First-principles data

With DFT (PBEsol), we obtain for Bi3H4MnNS6 (R3) (remark: doubtful) a harmonic average of the effective mass of holes over crystal directions of 1.399 m0. Calculations on H6O2SSi2 (Cmcm) with optB88-vdW yield a harmonic average of the effective mass of holes over crystal directions of 1.915 m0. With DFT (LDA), we obtain for K2NiF4-type Ca2O4Si (I4/mmm) (at 4 gigapascals) a harmonic average of the effective mass of holes over crystal directions of 1.056 m0. With r2SCAN+SOC, we obtain for AlSbSeZn (R3m) a harmonic average of the effective mass of holes over crystal directions of 0.199 m0. With DFT (PBEsol), we obtain for Cs3FS (Pm-3m) a harmonic average of the effective mass of holes over crystal directions of 0.786 m0, an isotropic shear modulus μ (Hill approximation) of 9.74 GPa, a modulus of elasticity (Hill average) of 25.27 GPa, a c11 of 45.87 GPa and a c12 of 8.30 GPa. With optPBE-vdW, we obtain for C6H9AlF3NO (P21/c) (remark: doubtful) a harmonic average of the effective mass of holes over crystal directions of 4.152 m0. With DFT (LDA), we obtain for BaKSb (F-43m) (remark: doubtful) a harmonic average of the effective mass of holes over crystal directions of 0.976 m0. Calculations on Lu2Si2Se7 (C2/m) with vdW-DF-C09 yield a harmonic average of the effective mass of holes over crystal directions of 0.508 m0. Calculations on HfTeSe4 (C2/m) with DFT (LDA) yield a harmonic average of the effective mass of holes over crystal directions of 0.159 m0, an isotropic shear modulus μ (Hill approximation) of 28.74 GPa, a modulus of elasticity (Hill average) of 71.38 GPa and a VRH Poisson's ratio of 0.242. Calculations on AsCl5 (C2/m) (at 1.5 gigapascals) with HSE06+D3 (remark: doubtful) yield a harmonic average of the effective mass of holes over crystal directions of 1.461 m0. Calculations on ordered Cd0.5Hg0.5S (Pna21) (+1.5% (001) biaxial strain, out-of-plane dimension fixed) with DFT (r2SCAN) yield a harmonic average of the effective mass of holes over crystal directions of 0.222 m0, a strain-induced change in total energy of 4.653 meV/atom and an avg. in-plane stress (+ = tension) of 1.878 GPa. Calculations on C4H8N10O8 (P-1) with r2SCAN+D3(BJ) (remark: doubtful) yield a harmonic average of the effective mass of holes over crystal directions of 6.772 m0. With r2SCAN+D4+SOC, we obtain for Cs2F6NNa (Fm-3m) (at 3 gigapascals) (remark: doubtful) a harmonic average of the effective mass of holes over crystal directions of 6.928 m0. Calculations on KHBr2 (I4/mcm) (+4.5% shear strain between [001] and [100]) with BEEF-vdW yield a harmonic average of the effective mass of holes over crystal directions of 1.274 m0, a strain-induced change in total energy of 0.864 meV/atom and a shear stress of 0.204 GPa. Calculations on GaIn4P6Sc (Pmm2) with rSCAN yield a harmonic average of the effective mass of holes over crystal directions of 0.331 m0. With hybrid DFT (HSE06), we obtain for SrLaGaO4 (I4mm) (remark: doubtful) a harmonic average of the effective mass of holes over crystal directions of 2.294 m0.